Relaxed structures from a DFT study of these cases:
- atomic P on the Cu(100) surface; 1.7 P atoms/nm²
- subsurface interstitial P under the Cu(100) surface; 1.7 P atoms/nm²
- inward diffusion of P at the Cu(100) surface; 1.7 P atoms/nm²
- outward diffusion of P at the Cu(100) surface; 1.7 P atoms/nm²
- the transition state for diffusion of P into the Cu(100) surface; 1.7 P atoms/nm²

They can include metastable forms, forms that only their symmetry keeps from distorting, and reference structures, such as a clean host or a free molecule. Many lattices were held, and may come from another functional. Learned potentials proposed many of the starting structures, and made any amorphous part.

A slab (63 Cu and 1 P atoms), relaxed in rev-vdW-DF2 with the first 18 atoms held:
64
Lattice="7.6515 0 0 0 7.6515 0 0 0 24.3" pbc="T T F"
Cu 1.275 1.275 5.5
Cu 3.826 1.275 5.5
Cu 6.376 1.275 5.5
Cu 1.275 3.826 5.5
Cu 3.826 3.826 5.5
Cu 6.376 3.826 5.5
Cu 1.275 6.376 5.5
Cu 3.826 6.376 5.5
Cu 6.376 6.376 5.5
Cu 0 0 7.303
Cu 2.55 0 7.303
Cu 5.101 0 7.303
Cu 0 2.55 7.303
Cu 2.55 2.55 7.303
Cu 5.101 2.55 7.303
Cu 0 5.101 7.303
Cu 2.55 5.101 7.303
Cu 5.101 5.101 7.303
Cu 1.276 1.274 9.108
Cu 3.827 1.276 9.112
Cu 6.375 1.276 9.112
Cu 1.276 3.828 9.108
Cu 3.827 3.825 9.112
Cu 6.375 3.825 9.112
Cu 1.276 6.376 9.116
Cu 3.824 6.376 9.108
Cu 6.378 6.376 9.108
Cu -0.001 0.001 10.917
Cu 2.551 0.001 10.917
Cu 0.002 2.55 10.916
Cu 2.548 2.55 10.915
Cu 5.101 2.55 10.923
Cu -0.001 5.101 10.917
Cu 2.551 5.1 10.917
Cu 5.102 5.103 10.915
Cu 5.102 7.649 10.916
Cu 1.276 1.278 12.723
Cu 3.826 1.275 12.726
Cu 6.377 1.275 12.725
Cu 1.276 3.822 12.724
Cu 3.826 3.826 12.726
Cu 6.376 3.826 12.726
Cu 1.276 6.375 12.721
Cu 3.83 6.375 12.724
Cu 6.373 6.375 12.723
Cu 2.553 0.003 14.525
Cu 5.102 0.011 14.532
Cu 7.649 0.003 14.525
Cu 2.562 2.549 14.532
Cu 5.102 2.549 14.529
Cu 7.641 2.549 14.532
Cu 2.554 5.098 14.525
Cu 5.102 5.089 14.532
Cu 7.648 5.098 14.525
Cu 1.278 1.27 16.271
Cu 1.278 3.834 16.27
Cu 1.276 6.376 16.28
Cu 3.818 6.373 16.27
Cu 6.382 6.373 16.271
Cu 3.784 1.229 16.357
Cu 6.422 1.229 16.357
Cu 3.784 3.867 16.356
Cu 6.422 3.867 16.357
P 5.103 2.548 17.63

A slab (63 Cu and 1 P atoms), relaxed in rev-vdW-DF2 with the first 18 atoms held:
64
Lattice="7.6515 0 0 0 7.6515 0 0 0 24.3" pbc="T T F"
Cu 1.275 1.275 5.5
Cu 3.826 1.275 5.5
Cu 6.376 1.275 5.5
Cu 1.275 3.826 5.5
Cu 3.826 3.826 5.5
Cu 6.376 3.826 5.5
Cu 1.275 6.376 5.5
Cu 3.826 6.376 5.5
Cu 6.376 6.376 5.5
Cu 0 0 7.303
Cu 2.55 0 7.303
Cu 5.101 0 7.303
Cu 0 2.55 7.303
Cu 2.55 2.55 7.303
Cu 5.101 2.55 7.303
Cu 0 5.101 7.303
Cu 2.55 5.101 7.303
Cu 5.101 5.101 7.303
Cu 1.274 1.275 9.107
Cu 3.828 1.275 9.108
Cu 6.376 1.276 9.115
Cu 1.276 3.826 9.112
Cu 3.825 3.827 9.112
Cu 6.376 3.824 9.107
Cu 1.276 6.375 9.112
Cu 3.825 6.375 9.112
Cu 6.376 6.378 9.107
Cu 0 -0.001 10.916
Cu 2.549 0.001 10.914
Cu 5.101 0 10.916
Cu 2.55 2.548 10.913
Cu 0.001 2.551 10.916
Cu 5.102 2.551 10.915
Cu 2.55 5.101 10.922
Cu 5.104 5.102 10.913
Cu 7.65 5.102 10.914
Cu 1.279 1.276 12.721
Cu 3.822 1.277 12.721
Cu 6.376 1.276 12.72
Cu 1.276 3.824 12.722
Cu 3.828 3.825 12.722
Cu 6.376 3.831 12.722
Cu 1.274 6.376 12.723
Cu 3.827 6.377 12.722
Cu 6.376 6.373 12.722
Cu 5.097 0 14.524
Cu 0.006 2.555 14.523
Cu 2.552 2.563 14.53
Cu 5.098 2.555 14.524
Cu 0.013 5.102 14.533
Cu 2.549 5.102 14.521
Cu 5.091 5.105 14.53
Cu 0.003 7.647 14.524
Cu 2.551 7.64 14.53
Cu 1.269 1.274 16.266
Cu 3.831 1.282 16.267
Cu 6.378 1.278 16.275
Cu 3.869 3.794 16.349
Cu 6.378 3.817 16.264
Cu 6.376 6.384 16.269
Cu 1.24 3.782 16.355
Cu 1.234 6.419 16.358
Cu 3.868 6.424 16.356
P 2.553 5.104 17.635

A slab (63 Cu and 1 P atoms), relaxed in rev-vdW-DF2 with the first 18 atoms held:
64
Lattice="7.6515 0 0 0 7.6515 0 0 0 24.3" pbc="T T F"
Cu 1.275 1.275 5.5
Cu 3.826 1.275 5.5
Cu 6.376 1.275 5.5
Cu 1.275 3.826 5.5
Cu 3.826 3.826 5.5
Cu 6.376 3.826 5.5
Cu 1.275 6.376 5.5
Cu 3.826 6.376 5.5
Cu 6.376 6.376 5.5
Cu 0 0 7.303
Cu 2.55 0 7.303
Cu 5.101 0 7.303
Cu 0 2.55 7.303
Cu 2.55 2.55 7.303
Cu 5.101 2.55 7.303
Cu 0 5.101 7.303
Cu 2.55 5.101 7.303
Cu 5.101 5.101 7.303
Cu 1.274 1.274 9.111
Cu 3.826 1.274 9.113
Cu 6.375 1.279 9.12
Cu 1.274 3.826 9.113
Cu 3.828 3.828 9.109
Cu 6.376 3.823 9.12
Cu 1.279 6.375 9.12
Cu 3.823 6.375 9.12
Cu 6.377 6.377 9.123
Cu 0.006 0.006 10.929
Cu 2.55 0.004 10.93
Cu 5.098 0.005 10.93
Cu 0.004 2.55 10.93
Cu 2.552 2.552 10.914
Cu 5.092 2.551 10.929
Cu 0.005 5.098 10.93
Cu 2.551 5.092 10.929
Cu 5.097 5.096 10.924
Cu 1.277 1.277 12.749
Cu 6.374 1.275 12.731
Cu 6.371 3.831 12.726
Cu 1.276 6.374 12.731
Cu 3.831 6.37 12.726
Cu 6.374 6.374 12.722
Cu 3.826 1.275 12.752
Cu 1.275 3.826 12.752
Cu 3.826 3.826 12.76
Cu 5.12 2.544 14.542
Cu 7.627 2.56 14.531
Cu 2.545 5.119 14.542
Cu 7.631 5.127 14.542
Cu 2.561 7.626 14.531
Cu 5.128 7.631 14.543
Cu 7.64 7.639 14.525
P 2.529 2.529 14.569
Cu 5.119 5.119 14.55
Cu 3.862 1.241 16.291
Cu 1.319 1.318 16.276
Cu 6.367 1.309 16.328
Cu 3.817 3.817 16.271
Cu 6.359 3.837 16.315
Cu 1.241 3.862 16.291
Cu 1.309 6.366 16.328
Cu 3.838 6.359 16.315
Cu 6.369 6.368 16.364
Cu 0.06 0.059 17.881

A slab (63 Cu and 1 P atoms), relaxed in rev-vdW-DF2 with the first 18 atoms held:
64
Lattice="7.6515 0 0 0 7.6515 0 0 0 24.3" pbc="T T F"
Cu 1.275 1.275 5.5
Cu 3.826 1.275 5.5
Cu 6.376 1.275 5.5
Cu 1.275 3.826 5.5
Cu 3.826 3.826 5.5
Cu 6.376 3.826 5.5
Cu 1.275 6.376 5.5
Cu 3.826 6.376 5.5
Cu 6.376 6.376 5.5
Cu 0 0 7.303
Cu 2.55 0 7.303
Cu 5.101 0 7.303
Cu 0 2.55 7.303
Cu 2.55 2.55 7.303
Cu 5.101 2.55 7.303
Cu 0 5.101 7.303
Cu 2.55 5.101 7.303
Cu 5.101 5.101 7.303
Cu 1.272 1.275 9.121
Cu 3.825 1.274 9.123
Cu 6.378 1.276 9.12
Cu 1.276 3.823 9.11
Cu 3.824 3.828 9.12
Cu 6.374 3.824 9.113
Cu 1.275 6.377 9.113
Cu 3.824 6.372 9.119
Cu 6.375 6.376 9.11
Cu 2.543 2.553 10.924
Cu 5.104 2.553 10.93
Cu 7.65 2.558 10.93
Cu 0.001 5.097 10.914
Cu 2.539 5.098 10.928
Cu 5.104 5.1 10.929
Cu 2.544 7.644 10.929
Cu 5.104 7.644 10.927
Cu 7.649 7.644 10.929
Cu 1.276 1.276 12.723
Cu 3.821 1.273 12.718
Cu 6.373 1.274 12.727
Cu 3.819 3.818 12.723
Cu 1.271 6.371 12.75
Cu 3.819 6.373 12.728
Cu 6.373 6.372 12.745
Cu 1.273 3.822 12.76
Cu 6.374 3.824 12.75
Cu 2.57 0.016 14.538
Cu 5.083 0.009 14.523
Cu 7.651 0.017 14.527
Cu 2.569 2.527 14.545
Cu 5.083 2.52 14.535
Cu 7.647 2.521 14.537
Cu 2.569 5.1 14.539
Cu 5.076 5.092 14.528
P 7.624 5.115 14.583
Cu 1.282 1.274 16.312
Cu 6.405 1.287 16.327
Cu 1.277 3.812 16.273
Cu 3.818 3.815 16.31
Cu 6.351 3.793 16.275
Cu 3.803 6.347 16.329
Cu 6.399 6.342 16.284
Cu 1.295 6.388 16.275
Cu 3.811 1.287 16.355
Cu 5.14 7.611 17.886

A slab (63 Cu and 1 P atoms), relaxed in rev-vdW-DF2 with the first 18 atoms held:
64
Lattice="7.6515 0 0 0 7.6515 0 0 0 24.3" pbc="T T F"
Cu 1.275 1.275 5.5
Cu 3.826 1.275 5.5
Cu 6.376 1.275 5.5
Cu 1.275 3.826 5.5
Cu 3.826 3.826 5.5
Cu 6.376 3.826 5.5
Cu 1.275 6.376 5.5
Cu 3.826 6.376 5.5
Cu 6.376 6.376 5.5
Cu 0 0 7.303
Cu 2.55 0 7.303
Cu 5.101 0 7.303
Cu 0 2.55 7.303
Cu 2.55 2.55 7.303
Cu 5.101 2.55 7.303
Cu 0 5.101 7.303
Cu 2.55 5.101 7.303
Cu 5.101 5.101 7.303
Cu 6.27 6.482 9.015
Cu 3.869 1.229 9.148
Cu 6.305 3.744 9.062
Cu 1.322 3.778 9.094
Cu 1.36 6.449 9.061
Cu 1.31 1.286 9.174
Cu 6.427 1.287 9.182
Cu 3.815 3.787 9.175
Cu 3.815 6.324 9.183
Cu 7.543 5.214 10.405
Cu 0.057 0.004 10.985
Cu 2.642 2.455 11.01
Cu 5.157 2.47 11.02
Cu 5.101 5.039 10.984
Cu 2.626 7.594 11.02
Cu 5.153 7.596 11.019
Cu 0.076 2.59 11.066
Cu 2.515 5.021 11.066
P 0.373 4.719 12.378
Cu 1.328 1.082 12.887
Cu 6.434 1.096 12.901
Cu 3.872 1.228 12.933
Cu 4.02 3.773 12.885
Cu 3.996 6.317 12.898
Cu 6.459 6.285 12.877
Cu 1.582 6.397 13.046
Cu 6.353 3.508 13.051
Cu 1.754 3.349 13.189
Cu 0.147 2.326 14.82
Cu 0.17 4.927 14.772
Cu 2.773 4.954 14.818
Cu 5.245 4.964 14.782
Cu 0.132 7.503 14.781
Cu 5.24 7.507 14.779
Cu 5.223 2.358 14.854
Cu 2.736 7.529 14.85
Cu 2.782 2.321 14.99
Cu 1.434 3.668 16.543
Cu 6.547 3.664 16.529
Cu 1.432 6.204 16.528
Cu 6.538 6.209 16.527
Cu 1.413 1.082 16.621
Cu 6.532 1.095 16.584
Cu 4.02 3.689 16.623
Cu 3.999 6.223 16.584
Cu 4.025 1.078 16.675

A slab (63 Cu and 1 P atoms), relaxed in rev-vdW-DF2 with the first 18 atoms held:
64
Lattice="7.6515 0 0 0 7.6515 0 0 0 24.3" pbc="T T F"
Cu 1.275 1.275 5.5
Cu 3.826 1.275 5.5
Cu 6.376 1.275 5.5
Cu 1.275 3.826 5.5
Cu 3.826 3.826 5.5
Cu 6.376 3.826 5.5
Cu 1.275 6.376 5.5
Cu 3.826 6.376 5.5
Cu 6.376 6.376 5.5
Cu 0 0 7.303
Cu 2.55 0 7.303
Cu 5.101 0 7.303
Cu 0 2.55 7.303
Cu 2.55 2.55 7.303
Cu 5.101 2.55 7.303
Cu 0 5.101 7.303
Cu 2.55 5.101 7.303
Cu 5.101 5.101 7.303
Cu 1.276 1.276 9.11
Cu 3.823 1.278 9.113
Cu 6.377 1.276 9.114
Cu 1.278 3.823 9.113
Cu 3.822 3.821 9.112
Cu 6.376 3.825 9.113
Cu 1.276 6.377 9.114
Cu 3.825 6.375 9.113
Cu 6.378 6.377 9.112
Cu 0.006 0.006 10.919
Cu 2.549 0.004 10.917
Cu 5.1 0.004 10.916
Cu 0.004 2.548 10.917
Cu 2.542 2.542 10.935
Cu 5.099 2.547 10.913
Cu 0.004 5.099 10.916
Cu 2.548 5.099 10.913
Cu 5.098 5.098 10.907
Cu 3.836 1.261 12.739
Cu 6.377 1.276 12.727
Cu 1.261 3.836 12.739
Cu 3.815 3.815 12.709
Cu 6.38 3.826 12.712
Cu 1.276 6.377 12.727
Cu 3.827 6.379 12.712
Cu 6.38 6.379 12.695
Cu 1.263 1.263 12.752
Cu 2.534 2.535 14.521
Cu 5.092 2.557 14.521
Cu 7.638 2.56 14.537
Cu 2.558 5.094 14.521
Cu 5.083 5.081 14.468
Cu 7.647 5.133 14.548
Cu 2.561 7.638 14.537
Cu 5.133 7.645 14.548
Cu 7.643 7.642 14.567
Cu 1.287 1.289 16.343
Cu 3.795 1.286 16.286
Cu 6.332 1.421 16.329
Cu 1.285 3.797 16.286
Cu 3.795 3.796 16.282
Cu 6.358 3.901 16.326
Cu 1.422 6.335 16.33
P 6.267 6.265 16.326
Cu 3.902 6.358 16.326
Cu 7.507 7.509 17.722

A slab (63 Cu and 1 P atoms), relaxed in rev-vdW-DF2 with the first 18 atoms held:
64
Lattice="7.6515 0 0 0 7.6515 0 0 0 24.3" pbc="T T F"
Cu 1.275 1.275 5.5
Cu 3.826 1.275 5.5
Cu 6.376 1.275 5.5
Cu 1.275 3.826 5.5
Cu 3.826 3.826 5.5
Cu 6.376 3.826 5.5
Cu 1.275 6.376 5.5
Cu 3.826 6.376 5.5
Cu 6.376 6.376 5.5
Cu 0 0 7.303
Cu 2.55 0 7.303
Cu 5.101 0 7.303
Cu 0 2.55 7.303
Cu 2.55 2.55 7.303
Cu 5.101 2.55 7.303
Cu 0 5.101 7.303
Cu 2.55 5.101 7.303
Cu 5.101 5.101 7.303
Cu 6.269 3.719 9.018
Cu 3.864 1.319 9.15
Cu 1.367 3.752 9.056
Cu 1.326 6.436 9.092
Cu 6.302 6.462 9.064
Cu 1.304 1.27 9.178
Cu 6.425 1.267 9.187
Cu 3.818 3.88 9.187
Cu 3.815 6.414 9.179
Cu 7.562 4.994 10.386
Cu 2.63 0.098 11.016
Cu 5.145 0.08 11.022
Cu 0.055 2.554 10.993
Cu 2.62 2.613 11.021
Cu 5.146 2.606 11.021
Cu 5.109 5.166 10.994
Cu 2.508 5.187 11.063
Cu 0.067 7.613 11.074
P 0.301 5.47 12.382
Cu 3.874 1.328 12.932
Cu 1.334 1.468 12.9
Cu 6.433 1.454 12.905
Cu 3.97 3.89 12.897
Cu 6.423 3.899 12.894
Cu 3.982 6.435 12.889
Cu 1.553 3.813 13.036
Cu 6.312 6.705 13.066
Cu 1.704 6.832 13.176
Cu 0.123 0.227 14.822
Cu 0.115 2.7 14.787
Cu 2.714 2.677 14.844
Cu 5.218 2.696 14.786
Cu 2.741 5.246 14.817
Cu 5.216 5.238 14.789
Cu 0.141 5.274 14.779
Cu 5.196 0.197 14.867
Cu 2.749 0.228 14.97
Cu 1.409 3.995 16.534
Cu 6.513 3.992 16.534
Cu 1.408 6.537 16.544
Cu 6.519 6.54 16.534
Cu 1.391 1.466 16.621
Cu 6.506 1.46 16.589
Cu 3.974 3.979 16.585
Cu 3.984 6.517 16.622
Cu 3.988 1.472 16.67

A slab (63 Cu and 1 P atoms), relaxed in rev-vdW-DF2 with the first 18 atoms held:
64
Lattice="7.6515 0 0 0 7.6515 0 0 0 24.3" pbc="T T F"
Cu 1.275 1.275 5.5
Cu 3.826 1.275 5.5
Cu 6.376 1.275 5.5
Cu 1.275 3.826 5.5
Cu 3.826 3.826 5.5
Cu 6.376 3.826 5.5
Cu 1.275 6.376 5.5
Cu 3.826 6.376 5.5
Cu 6.376 6.376 5.5
Cu 0 0 7.303
Cu 2.55 0 7.303
Cu 5.101 0 7.303
Cu 0 2.55 7.303
Cu 2.55 2.55 7.303
Cu 5.101 2.55 7.303
Cu 0 5.101 7.303
Cu 2.55 5.101 7.303
Cu 5.101 5.101 7.303
Cu 1.274 1.275 9.12
Cu 3.827 1.277 9.123
Cu 6.38 1.275 9.119
Cu 1.277 3.824 9.112
Cu 3.826 3.83 9.119
Cu 6.375 3.825 9.11
Cu 1.278 6.378 9.109
Cu 3.826 6.374 9.12
Cu 6.375 6.377 9.112
Cu 0.001 2.556 10.928
Cu 2.548 2.556 10.928
Cu 5.108 2.557 10.927
Cu 0.004 5.105 10.913
Cu 2.542 5.102 10.927
Cu 5.108 5.101 10.929
Cu 0.001 7.642 10.927
Cu 2.546 7.647 10.923
Cu 5.107 7.648 10.928
Cu 1.28 1.275 12.72
Cu 3.827 1.276 12.717
Cu 6.377 1.276 12.726
Cu 1.276 3.829 12.749
Cu 3.827 3.826 12.727
Cu 6.381 3.829 12.748
Cu 3.825 6.381 12.721
Cu 6.379 6.377 12.749
Cu 1.278 6.38 12.756
Cu 0.001 0.027 14.535
Cu 2.573 0.024 14.54
Cu 5.087 0.025 14.536
Cu 0.007 2.53 14.527
Cu 2.577 2.538 14.536
Cu 5.089 2.538 14.521
Cu 2.573 5.103 14.535
Cu 5.08 5.107 14.527
P 7.634 5.085 14.58
Cu 1.286 1.271 16.31
Cu 6.409 1.257 16.325
Cu 1.304 3.807 16.276
Cu 3.813 3.862 16.326
Cu 6.407 3.851 16.28
Cu 1.285 6.388 16.264
Cu 3.823 6.39 16.308
Cu 6.359 6.4 16.273
Cu 3.813 1.263 16.353
Cu 5.143 2.59 17.882

A slab (63 Cu and 1 P atoms), relaxed in rev-vdW-DF2 with the first 18 atoms held:
64
Lattice="7.6515 0 0 0 7.6515 0 0 0 24.3" pbc="T T F"
Cu 1.275 1.275 5.5
Cu 3.826 1.275 5.5
Cu 6.376 1.275 5.5
Cu 1.275 3.826 5.5
Cu 3.826 3.826 5.5
Cu 6.376 3.826 5.5
Cu 1.275 6.376 5.5
Cu 3.826 6.376 5.5
Cu 6.376 6.376 5.5
Cu 0 0 7.303
Cu 2.55 0 7.303
Cu 5.101 0 7.303
Cu 0 2.55 7.303
Cu 2.55 2.55 7.303
Cu 5.101 2.55 7.303
Cu 0 5.101 7.303
Cu 2.55 5.101 7.303
Cu 5.101 5.101 7.303
Cu 1.273 1.276 9.119
Cu 3.825 1.275 9.122
Cu 6.379 1.276 9.12
Cu 1.278 3.825 9.113
Cu 3.827 3.829 9.12
Cu 6.374 3.824 9.109
Cu 1.277 6.377 9.11
Cu 3.827 6.372 9.119
Cu 6.376 6.378 9.112
Cu 0.001 2.558 10.928
Cu 2.547 2.554 10.929
Cu 5.106 2.554 10.924
Cu 2.547 5.101 10.929
Cu 5.11 5.1 10.928
Cu 7.65 5.099 10.913
Cu 0.001 7.646 10.929
Cu 2.546 7.645 10.928
Cu 5.105 7.646 10.929
Cu 1.277 1.277 12.729
Cu 3.828 1.276 12.721
Cu 6.373 1.279 12.723
Cu 1.276 3.825 12.75
Cu 3.831 3.821 12.726
Cu 1.275 6.374 12.747
Cu 3.828 6.375 12.731
Cu 6.378 6.375 12.75
Cu 6.377 3.824 12.758
Cu 2.564 0.013 14.525
Cu 5.08 0.018 14.539
Cu 7.647 0.022 14.529
Cu 0.004 2.528 14.54
Cu 2.567 2.525 14.541
Cu 5.084 2.53 14.546
Cu 2.571 5.094 14.53
Cu 5.083 5.103 14.539
P 0.024 5.121 14.578
Cu 1.247 1.286 16.329
Cu 6.369 1.285 16.312
Cu 1.298 3.794 16.283
Cu 3.835 3.815 16.311
Cu 6.373 3.826 16.27
Cu 1.245 6.342 16.283
Cu 3.846 6.343 16.324
Cu 6.353 6.402 16.281
Cu 3.844 1.287 16.356
Cu 2.516 7.602 17.882
